DFT results

crystal & symmetry & system & method & remark & result \\
\hline
trigonal TiZrSe$_{3}$Te & P3m1 & Nb$_{\mathrm{Ti}}$ center, 1 in 4 & HSE06+D3(BJ) & - & substitutional energy 1.3 eV \\
rhombohedral In$_{3}$La$_{4}$ & R-3 & (11-20) face, 14.6 Å film & r²SCAN+SOC & - & vacuum work function 2.7 eV \\
Sn$_{4}$AuIr & - & film with its surfaces parallel to the (101) planes, about 11 Å thick ({111} on the underlying cubic axes) & HSE06 hybrid DFT & - & electronic density of states near the Fermi level (within about 0.2 eV) 0.329 states/eV per atom \\
rhombohedral HfYN$_{2}$ & R-3m & - & SevenNet-0 (machine-learned potential) & without LO-TO splitting & maximum zone-center phonon frequency (no LO-TO splitting) 456 1/cm \\
chalcopyrite CdSiAs$_{2}$ & I-42d & W$_{\mathrm{Cd}}$ center, 1 in 8 & PET-OMat-S (machine-learned potential) & - & substitutional energy 3.4 eV \\
zinc-blende HgSe & F-43m & Zn substituting for Hg, 1 in 16 & vdW-DF-C09 & - & computed gap between the highest occupied and lowest unoccupied levels 0.000 eV \\
tetragonal InSb & P4$_{2}$/mnm & (100) face, 11.9 Å film & r2SCAN meta-GGA & - & ⟨d$_{NN}$⟩ 2.810 Å; film thickness measured between the outermost atomic centers 9.577 Å; shortest interatomic distance d$_{min}$ 2.767 Å \\
chalcopyrite CdGeAs$_{2}$ & - & S$_{\mathrm{As}}$ center, 1 in 16 & HSE06 hybrid DFT & doubtful: it includes the strain energy of another functional's geometry & substitutional energy 0.5 eV \\
CuGaSn2O6 & R3 & neutral Ga-on-Cu antisite, 40-atom cell & HSE06 hybrid DFT & doubtful: the average over energy may be far from the value at the Fermi level itself, and can even change the other way & electronic density of states near the Fermi level (within about 0.4 eV) 0.002 states/eV per atom \\
monoclinic Zn$_{4}$Ag$_{8}$YSr$_{19}$ & Cm & - & r2SCAN meta-GGA & - & electronic density of states near the Fermi level (within about 0.4 eV) 0.791 states/eV per atom \\
monoclinic Sb$_{6}$Se$_{4}$Te$_{5}$ & C2/m & 2D slab, 1 layer & TASK & - & EA 4.0 eV \\
orthorhombic CuPdSc & Cmcm & - & r2SCAN meta-GGA & - & electronic density of states near the Fermi level (within about 0.4 eV) 0.607 states/eV per atom \\
In2Te3 & C2/m & sheet, 1 layer & r²SCAN+D3(BJ) & - & EA 4.0 eV \\
tetragonal Pd$_{3}$CrTi$_{4}$ & P4/mmm & (110) face, 4.1 Å film & DFT (PBEsol) & - & computed E$_{g}$ 0.0 eV \\
rhombohedral CuPt$_{2}$ & R-3m & (10-11) face, 11.6 Å film & r2SCAN meta-GGA & - & vacuum work function 5.5 eV \\
trigonal Zn$_{2}$Au$_{2}$LaMg & P-3m1 & - & vdW-DF3-opt1 & - & electronic density of states near the Fermi level (within about 0.2 eV) 0.592 states/eV per atom \\
orthorhombic Sn$_{2}$PdCa & Cmcm & - & PET-MAD-S 1.6 (machine-learned potential) & - & enthalpy of formation -0.7 eV atom⁻¹ \\
orthorhombic ReMo$_{3}$S$_{6}$Te$_{2}$ & Pmm2 & neutral V$_{\mathrm{S}}$ center (site 3 of 3), 24-atom cell & HSEsol & - & electronic density of states near the Fermi level (within about 0.4 eV) 0.269 states/eV per atom \\
cubic Ni$_{2}$ZrMg & Fm-3m & (110) face, 6.6 Å film & DFT (PBEsol) & - & vacuum work function 4.0 eV \\
triclinic AlZn$_{3}$Sr$_{3}$ & P-1 & neutral Zn$_{\mathrm{Sr}}$ center (7-fold site), 28-atom cell & rev-vdW-DF2 & - & electronic density of states near the Fermi level (within about 0.4 eV) 0.672 states/eV per atom \\
rhombohedral ZnNiIrSr & R3m & - & SevenNet-0 (machine-learned potential) & - & enthalpy of formation -0.2 eV atom⁻¹ \\
triclinic Zn$_{3}$RhCa$_{3}$ & P-1 & neutral V$_{\mathrm{Ca}}$ center (7-fold site), 28-atom cell & HISS & - & electronic density of states near the Fermi level (within about 0.4 eV) 0.413 states/eV per atom \\
V3Au2 & I4/mmm & - & MS0 & - & electronic density of states near the Fermi level (within about 0.4 eV) 0.747 states/eV per atom \\
monoclinic Rh$_{3}$MgB & C2 & Zn$_{\mathrm{Mg}}$ center, 1 in 6 & r2SCAN meta-GGA & - & unit-cell parameter a 5.596 Å; unit cell dimension b 8.151 Å; unit-cell edge length c 2.880 Å; avg. dopant–NN distance 2.365 Å; relative change in volume per atom -0.599 % \\
monoclinic Zn$_{2}$Ag$_{6}$Au & C2/m & (001) face, 9.5 Å film & DFT (PBEsol) & - & vacuum work function 4.4 eV \\
monoclinic Ti$_{2}$Zr$_{2}$Hf$_{3}$N$_{7}$ & C2/m & (001) face, 13.9 Å film & rev-vdW-DF2 & doubtful: it includes the strain energy of another functional's geometry & surface energy 2.6 J/m^2 \\
hexagonal Bi$_{2}$Si$_{3}$O$_{9}$ & P6$_{3}$/m & S$_{\mathrm{O}}$ center (next to 2 Si), 1 in 18 & r2SCAN meta-GGA & - & unit-cell parameter a 6.914 Å; unit-cell edge length c 9.669 Å; doped-site bond distance d$_{avg}$, averaged over the 2 nearest neighbours 2.110 Å; relative change in volume per atom 5.865 % \\
trigonal Zn$_{7}$HgS$_{4}$Te$_{4}$ & P3m1 & As$_{\mathrm{Te}}$ center (site 4 of 4), 1 in 12 & B3LYP & doubtful & total spin moment m$_{s}$ of the cell 0.000 μ_B; largest local spin magnetic moment μ$_{spin}$ 0.125 μ_B \\
cubic LaO & I-43m & (110) face, 10.5 Å film & r²SCAN+D3(BJ)-ATM & - & surface energy 0.8 J/m^2 \\
orthorhombic TlF$_{3}$ & Pnma & (010) face, 10.6 Å film & HSEsol & - & computed min. direct gap 3.463 eV \\
tetragonal Sn$_{3}$PdSr & I4mm & neutral V$_{\mathrm{Pd}}$ center, 25-atom cell & HSE06 hybrid DFT & - & electronic density of states near the Fermi level (within about 0.4 eV) 0.300 states/eV per atom \\
V5Al & Cmmm & - & HSEsol & - & Debye temperature (elastic) 486.2 K \\